Calculated properties

compound  symmetry  case  theory  remark  result
Ti0.75V2.25O5  P-1  random alloy  r2SCAN+U  The cell didn't keep the structure that is given, since the atoms of one kind of site moved 0.08 Å together, so its values are those of a distorted form  average length of the vanadium–oxygen bonds in this structure 2.02 angstrom; average length of the titanium–oxygen bonds in this structure 1.99 angstrom
As0.75Al1.25O3  R-3c  random alloy  DFT-r2SCAN  The cell didn't keep the structure that is given, since its atoms moved up to 2.1 Å from their sites, so its values are those of a distorted form; The semilocal gap was 0.09 eV narrower at other k-points than at the end members' valleys, so the gap is too wide by about that  average length of the aluminum–oxygen bonds in this structure 1.86 angstrom; average length of the arsenic–oxygen bonds in this structure 1.84 angstrom
Re0.25Ti0.75  P6_3/mmc  random alloy  DFT-r2SCAN  The cell didn't keep the structure that is given, since the atoms of one kind of site moved 0.41 Å together, its atoms lie 0.40 Å (rms) from their sites and it was strained by 11%, so its values are those of a distorted form  average Ti–Ti bond length 2.93 angstrom; average length of the titanium–rhenium bonds in this structure 2.85 angstrom; average Re–Re bond length 2.90 angstrom
Pb0.371Zn0.629Se  F-43m  random alloy  DFT-r2SCAN  The cell didn't keep the structure that is given, since its atoms moved up to 1.5 Å from their sites and it was strained by 8%, so its values are those of a distorted form  average length of the zinc–selenium bonds in this structure 2.49 angstrom; average length of the lead–selenium bonds in this structure 2.98 angstrom
Bi1.5Al2.5C3  R-3m  random alloy  DFT-r2SCAN  The cell didn't keep the structure that is given, since its atoms moved up to 2.0 Å from their sites and it was strained by 6%, so its values are those of a distorted form  average length of the aluminum–carbon bonds in this structure 2.23 angstrom; average length of the bismuth–carbon bonds in this structure 2.76 angstrom
Te1.111Si1.889N4  P6_3/m  random alloy  DFT-r2SCAN  The cell didn't keep the structure that is given, since its atoms moved up to 1.8 Å from their sites, so its values are those of a distorted form  average length of the silicon–nitrogen bonds in this structure 1.76 angstrom; average length of the tellurium–nitrogen bonds in this structure 2.25 angstrom
Cd0.636Pb0.364Te  F-43m  random alloy  r2SCAN+rVV10  The cell didn't keep the structure that is given, since the atoms of one kind of site moved 0.83 Å together, its atoms lie 0.57 Å (rms) from their sites and it was strained by 42%, so its values are those of a distorted form; The semilocal gap was 0.15 eV narrower at other k-points than at the end members' valleys, so the gap is too wide by about that  average length of the cadmium–tellurium bonds in this structure 3.05 angstrom; average length of the lead–tellurium bonds in this structure 3.19 angstrom
Cu0.625Mg0.375WO4  P2/c  random alloy  DFT-r2SCAN  The cell didn't keep the structure that is given, since it was strained by 5%, so its values are those of a distorted form  average length of the magnesium–oxygen bonds in this structure 2.11 angstrom; average length of the copper–oxygen bonds in this structure 2.10 angstrom
Pb0.361Cd0.639Se  P6_3mc  random alloy  r2SCAN+rVV10  The cell didn't keep the structure that is given, since its atoms moved up to 1.8 Å from their sites, so its values are those of a distorted form  average length of the cadmium–selenium bonds in this structure 2.66 angstrom; average length of the lead–selenium bonds in this structure 2.99 angstrom
Sc1.5Pt1.5In  Pm  random alloy  DFT-r2SCAN  The cell didn't keep the structure that is given, since its atoms moved up to 3.9 Å from their sites and it was strained by 8%, so its values are those of a distorted form  average Pt–Pt bond length 4.21 angstrom; average length of the platinum–scandium bonds in this structure 3.60 angstrom; average length of the platinum–indium bonds in this structure 3.38 angstrom; average Sc–Sc bond length 4.40 angstrom; average length of the scandium–indium bonds in this structure 3.41 angstrom
La3Nb0.5Sb0.5O7  Cmcm  random alloy  DFT-r2SCAN  The cell didn't keep the structure that is given, since the atoms of one kind of site moved 0.12 Å together, so its values are those of a distorted form  average length of the niobium–oxygen bonds in this structure 2.00 angstrom; average length of the antimony–oxygen bonds in this structure 2.00 angstrom